Computed values

| compound | system | theory | remark | bond length Se-H [Å] | shortest bond length Se-Zr (to the surface) [Å] | longest bond length Se-Zr (to the surface) [Å] | height above the adsorbate-free surface's top heavy atom [Å] |
|---|---|---|---|---|---|---|---|
| bare monoclinic ZrO2(-111) | Se atom (in HSe; bonded to H, and to 2 Zr of the surface) of reacted H2Se (split into HSe (on Zr) and H (on O)), coverage 0.75 per nm² | r²SCAN+rVV10 | other products may be lower | 1.47 | 2.91 | 2.99 | 1.2 |